Q: What does ωB97X-D3(BJ) give for gaseous SiCl3(NHtBu)⁻ (doublet, anion of: (tert-butylamino)trichlorosilane)?
A: The largest Cl-Si-N angle is 109 degrees.

Task: estimate the r2SCAN+rVV10 result for the reaction HfCl4 → HfCl3* + Cl* at a full inhibitor layer of (dimethylamino)trimethylsilane (bound by SiMe3(NMe2) → SiC5H14N* + ½ H2; 2.0 per nm²), less one molecule per cell, on clean Mo(110) (1.54 nm² surface unit cell) (remark: not checked against measurements).
Answer: transition-state energy (relative to the separated reactants) -3.32 eV, activation barrier (from the adsorbed state) 0.11 eV, shift of the transition-state energy by the inhibitor (inhibited less uninhibited surface, each at its best site) -0.13 eV and reaction energy (from the separated reactants to the adsorbed products) -3.42 eV

Task: estimate the r2SCAN-D4//ωB97X-D3(BJ) result for the formation of Zn(CH2)(CH3) and H2O from Zn(CH3)2 and OH via gas-phase abstraction (remark: the same calculation in ωB97M-V missed its lab check on activation energies).
Answer: activation enthalpy at 298 K (from separated reactants, doublet path) -42.7 kJ/mol

Task: estimate the DD-PBE0 result for F_O in amorphous In-Ga-Zn-O (In:Ga:Zn = 4:1:1) (threefold O site in the pristine host, with Ga at 1.82 Å and In at 2.11 and 2.17 Å) (remark: a learned potential made the glass; not checked against measurements; one site in one model).
Answer: reaction energy of filling the O vacancy (negative if favourable) (from ½F2, charge 0 when empty and +1 when filled, Fermi level at the conduction band minimum) -4.50 eV and reaction energy of filling the O vacancy (negative if favourable) (from ½F2, charge +2 when empty and +1 when filled, Fermi level at the conduction band minimum) -4.33 eV

Task: estimate the r2SCAN result for TiN (Fm-3m) (in tension along [221], other stresses relaxed) (remark: past the first instability in r2SCAN).
Answer: transverse strain (perpendicular to the load and to [1-10], at 30% tensile strain) -5.4 %, transverse strain (perpendicular to the load and to [1-10], at 32.5% tensile strain) -5.8 %, transverse strain (perpendicular to the load and to [1-10], at 35% tensile strain) -6.0 % and transverse strain (perpendicular to the load and to [1-10], at 37.5% tensile strain) -6.3 %

Task: estimate the r2SCAN result for wz-ZnO with a cation-site Mg concentration of 33.3% ((0001) film with εxx = εyy = -2% in the film plane, one Zn32Mg16O48 SQS supercell, all dipoles reversed together via the layered hexagonal structure) (remark: not checked against measurements).
Answer: switching barrier 318.3 meV per formula unit and energy of the reversed state relative to the start, with the dopants left in place -0.1 meV per formula unit

Task: estimate the harmonic transition-state theory on optB88-vdW//rev-vdW-DF2 result for AlCl2* dissociation to AlCl* + Cl* at the (110) surface of tungsten (remark: the same calculation in rev-vdW-DF2 missed its lab check on barriers; a pose with a barely broken bond is lower).
Answer: log10 of the forward rate constant in s⁻¹ (200 °C) 13.0, log10 of the forward rate constant in s⁻¹ (300 °C) 13.0 and log10 of the forward rate constant in s⁻¹ (400 °C) 13.0

Q: What does PBE0-D3(BJ)//ωB97X-D3(BJ) give for gaseous Ir(OMe)3 (name: trimethoxoiridium) (remark: not checked against measurements)?
A: The vertical ionization energy is 7.88 eV, the adiabatic ionization energy is 7.62 eV, the vertical electron affinity is 0.20 eV, the adiabatic electron affinity is 1.12 eV and the anion vertical detachment energy is 1.98 eV.

Q: What does LDA give for polar orthorhombic (Pca21) Hf0.5Zr0.5O2 with Al on 6.25% of the cation sites, Si on 3.12% of the cation sites and compensating vacancies on 1.56% of the O sites (stress-free, one quasi-random Zr15Hf14Al2SiO63 cell, single domain, axis 1 the long one and 3 along the polarization as counted from fluorite) (remark: not checked against measurements)?
A: The piezoelectric constant d33,f of a clamped film (along c) is -4.13 pm/V.

Q: What does r2SCAN give for polar orthorhombic (Pca21) Hf0.5Zr0.5O2 with Ti on 6.25% of the cation sites ((111) film at -3% biaxial strain, one quasi-random Hf15Zr15Ti2O64 cell, single domain, axis 1 the long one and 3 along the polarization as counted from fluorite) (remark: not checked against measurements)?
A: The piezoelectric constant d33,f of a clamped film (along its normal) is -3.90 pm/V.

Task: estimate the HSE06 ΔSCF result for a C atom (bonded to 3 Si at 1.78 to 1.79 Å; 3.1 Å from the defect's centre; 0.8 Å into the 4H-SiC from the interface at the C face (000-1) of 4H-SiC) at a C dangling bond (backed by three Si) with added F (charge -2; 0.1 Å into the 4H-SiC from the interface at the C face (000-1) of 4H-SiC) in a stack of SiO2/4H-SiC (polar faces, model 3) (remark: atoms' shifts narrowly missed their lab check; one small model of the interface).
Answer: core-level C 1s binding-energy shift (relative to the same atom without the defect) -4.26 eV

Task: estimate the r2SCAN-D4//ωB97X-D3(BJ) result for the gas-phase dissociative electron attachment e⁻ + SiFBrI → SiBrI⁻ + F (remark: not checked against measurements).
Answer: thermochemical threshold energy at 0 K 3.14 eV

Task: estimate the transition-state theory on PBEsol result for a single Cu adatom on one layer of pseudomorphic Ru on Ta(110) (remark: not checked against measurements; the clean slab's structure differs between functionals; the added element's arrangement is assumed; the prefactor is assumed, and may be tenfold off).
Answer: rate per path of hopping in the easiest direction (25 °C) 120 s⁻¹, rate per path of hopping in the easiest direction (100 °C) 22000 s⁻¹, rate per path of hopping in the easiest direction (250 °C) 8.7e+06 s⁻¹ and rate per path of hopping in the easiest direction (400 °C) 2.6e+08 s⁻¹

Task: estimate the HSE06 on r2SCAN geometries result for a Zn atom (bonded to 4 O; 2.51 Å from the defect) at an O vacancy holding one H (charge -1; as H on metal; the missing O was bonded to 4 Zn; nearest metals Zn at 1.5 Å, Zn at 1.7 Å, In at 2.1 Å, Zn at 2.7 Å and Zn at 3.3 Å) in non-crystalline In–Ga–Zn oxide with [In]:[Ga]:[Zn] = 1:1:4 (remark: such values missed their lab check; a learned potential made the glass; it may ionize in a larger cell; metals trap two of the electrons, and in HSE06 such forms are almost never as stable as charge +1).
Answer: quadrupole coupling C_Q of ⁶⁷Zn 22.2 MHz

Q: What does r2SCAN on HSE06 geometries give for a v(C)-v(C) pair in 4H-SiC (4H polytype, charge -1, spin 1/2, on the quasi-cubic site of C and the quasi-cubic site of C, about C1 symmetry, nucleus: Si with 4 C at 1.88 to 1.89 Å, 3.05 Å from the atom with the most spin)?
A: The net spin on the atom (in its Voronoi cell) is 0.018 electrons.

Task: estimate the PBEsol ΔSCF on HSE06 geometries result for an O atom (bonded to 1 H at 0.96 Å and 3 Hf at 2.18 to 2.28 Å; bonded to the added H; 4.5 Å into the monoclinic HfO2 from the interface) at interstitial H (charge +1; 4.8 Å into the monoclinic HfO2 from the interface) in a stack of monoclinic HfO2(001) on amorphous SiO2 (remark: atoms' shifts narrowly missed their lab check; one small model of the interface).
Answer: core-level O 1s binding-energy shift (relative to the mean line inside the monoclinic HfO2 without the defect) 2.10 eV, initial-state part of the O 1s shift (relative to the mean line inside the monoclinic HfO2 without the defect) 1.35 eV and final-state (screening) part of the O 1s shift (relative to the mean line inside the monoclinic HfO2 without the defect) 0.75 eV